Au2ZnGa2 in P-3m1 was studied in HSE06, where its bulk modulus K equals 99 GPa.